Calculated properties

PtGd₂ (space group Pnma)
functional: r2SCAN meta-GGA
EFG Vzz (Pt): -14.2 ×10²¹ V/m²
EFG asymmetry (Pt): 0.64

La6AuIn2 (space group P-62m)
functional: r2SCAN meta-GGA
EFG Vzz (Au): 31.4 ×10²¹ V/m²
EFG asymmetry (Au): 0.07
Au quadrupolar coupling magnitude: 415 MHz
frequency of the uppermost Au NQR line: 208 MHz

IrLaI (space group P-3m1)
functional: r2SCAN+rVV10
EFG Vzz (Ir): 15.2 ×10²¹ V/m²
EFG asymmetry (Ir): 0.00

ZnAuMg₂ (space group P4/mmm)
functional: r2SCAN meta-GGA
EFG Vzz (Au): -3.31 ×10²¹ V/m²
EFG asymmetry (Au): 0.08

Al₂PtPd₃La₂ (space group P3m1)
functional: r2SCAN meta-GGA
EFG Vzz (Pt): 22.0 ×10²¹ V/m²
EFG asymmetry (Pt): 0.00

PuRhHgO₆ (space group P-31c)
functional: r2SCAN meta-GGA
EFG Vzz (Hg): -7.34 ×10²¹ V/m²
EFG asymmetry (Hg): 0.00
Hg quadrupolar coupling magnitude: 68.7 MHz
frequency of the uppermost Hg NQR line: 34.3 MHz

Os₂NaCs₃O₉ (space group P6₃/mmc)
functional: r2SCAN meta-GGA
EFG Vzz (Os): 16.2 ×10²¹ V/m²
EFG asymmetry (Os): 0.06

InPtAg₂ (space group P4/mmm)
functional: r2SCAN meta-GGA
EFG Vzz (Pt): -9.58 ×10²¹ V/m²
EFG asymmetry (Pt): 0.00

HfCr2Pt9 (space group P4/mmm)
functional: r2SCAN meta-GGA
EFG Vzz (Hf): -1.94 ×10²¹ V/m²
Hf quadrupolar coupling magnitude: 158 MHz
frequency of the uppermost Hf NQR line: 33.9 MHz

AuAg₂Ba (space group R-3m)
functional: r2SCAN meta-GGA
EFG Vzz (Au): 26.6 ×10²¹ V/m²
EFG asymmetry (Au): 0.00
Au quadrupolar coupling magnitude: 351 MHz
frequency of the uppermost Au NQR line: 176 MHz

AlGa₂Pt₂PdZr₃ (space group Amm2)
functional: r2SCAN meta-GGA
EFG Vzz (Pt): 28.7 ×10²¹ V/m²
EFG asymmetry (Pt): 0.27

AlAuZr₂ (space group P4/mmm)
functional: r2SCAN meta-GGA
EFG Vzz (Au): -13.7 ×10²¹ V/m²
EFG asymmetry (Au): 0.00

ZnCu₂PtTi (space group P2₁/m)
functional: r2SCAN meta-GGA
EFG Vzz (Pt): -6.17 ×10²¹ V/m²
EFG asymmetry (Pt): 0.20

AuRb₅O (space group C2/c)
functional: r2SCAN meta-GGA
EFG Vzz (Au): -4.44 ×10²¹ V/m²
EFG asymmetry (Au): 0.09
Au quadrupolar coupling magnitude: 58.8 MHz
frequency of the uppermost Au NQR line: 29.4 MHz

Pt₅CoV₄ (space group Pmmm)
functional: r2SCAN meta-GGA
EFG Vzz (Co): -1.42 ×10²¹ V/m²
EFG asymmetry (Co): 0.76
Co quadrupolar coupling magnitude: 14.4 MHz
frequency of the uppermost Co NQR line: 2.90 MHz

Ga₃PtMg₃ (space group C2/m)
functional: r2SCAN meta-GGA
EFG Vzz (Pt): 19.8 ×10²¹ V/m²
EFG asymmetry (Pt): 0.90

Pd₃IrLa₂Si₄ (space group P-4m2)
functional: r2SCAN meta-GGA
EFG Vzz (Ir): -12.0 ×10²¹ V/m²
EFG asymmetry (Ir): 0.00

Nb2AuSn (space group P4/mmm)
functional: r2SCAN meta-GGA
EFG Vzz (Au): -26.7 ×10²¹ V/m²
EFG asymmetry (Au): 0.00

PtTh₃ (space group Cmcm)
functional: r2SCAN meta-GGA
EFG Vzz (Pt): 29.5 ×10²¹ V/m²
EFG asymmetry (Pt): 0.28

Hf6PtZn5 (space group Immm)
functional: r2SCAN meta-GGA
EFG Vzz (Pt): 2.15 ×10²¹ V/m²
EFG asymmetry (Pt): 0.15

IrCrPdO₆ (space group P-31c)
functional: r2SCAN meta-GGA
EFG Vzz (Ir): 9.60 ×10²¹ V/m²
EFG asymmetry (Ir): 0.00

IrNiFe₂ (space group I4/mmm)
functional: r2SCAN meta-GGA
EFG Vzz (Ni): -0.10 ×10²¹ V/m²
Ni quadrupolar coupling magnitude: 0.391 MHz
frequency of the uppermost Ni NQR line: 0.196 MHz

IrRhBa₂ (space group Amm2)
functional: r2SCAN meta-GGA
EFG Vzz (Ir): -1.86 ×10²¹ V/m²
EFG asymmetry (Ir): 0.23
Ir quadrupolar coupling magnitude: 36.7 MHz
frequency of the uppermost Ir NQR line: 18.5 MHz

La13Al2 (space group P-1)
functional: r2SCAN meta-GGA
EFG Vzz (Al): -0.91 ×10²¹ V/m²
EFG asymmetry (Al): 0.07
Al quadrupolar coupling magnitude: 3.23 MHz
frequency of the uppermost Al NQR line: 0.968 MHz

YMnIrSi2 (space group I-4m2)
functional: r2SCAN meta-GGA
EFG Vzz (Ir): 2.40 ×10²¹ V/m²
EFG asymmetry (Ir): 0.24
Ir quadrupolar coupling magnitude: 47.4 MHz
frequency of the uppermost Ir NQR line: 23.9 MHz
EFG asymmetry (Si): 0.68

K2RaIrO4 (space group I-4m2)
functional: r2SCAN meta-GGA
EFG Vzz (Ir): 55.8 ×10²¹ V/m²
EFG asymmetry (Ir): 0.00
Ir quadrupolar coupling magnitude: 1101 MHz
frequency of the uppermost Ir NQR line: 550 MHz

SrIrInGa (space group R3m)
functional: r2SCAN meta-GGA
EFG Vzz (Ir): 22.2 ×10²¹ V/m²
EFG asymmetry (Ir): 0.00

BaCaAu2Sn2 (space group P-3m1)
functional: r2SCAN meta-GGA
EFG Vzz (Au): 21.2 ×10²¹ V/m²
EFG asymmetry (Au): 0.00
Au quadrupolar coupling magnitude: 281 MHz
frequency of the uppermost Au NQR line: 140 MHz

AuLaSrTe₂S (space group Cmcm)
functional: r2SCAN+rVV10
EFG Vzz (Au): -7.80 ×10²¹ V/m²
EFG asymmetry (Au): 0.34
Au quadrupolar coupling magnitude: 103 MHz
frequency of the uppermost Au NQR line: 52.6 MHz

ZrPtGa5 (space group P4/mmm)
functional: r2SCAN meta-GGA
EFG Vzz (Pt): 3.51 ×10²¹ V/m²
EFG asymmetry (Pt): 0.00

Ga₂PtTi₃ (space group P4/mmm)
functional: r2SCAN meta-GGA
EFG Vzz (Pt): -11.8 ×10²¹ V/m²
EFG asymmetry (Pt): 0.00

SnPtSr (space group C2/m)
functional: r2SCAN meta-GGA
EFG Vzz (Pt): 30.4 ×10²¹ V/m²
EFG asymmetry (Pt): 0.54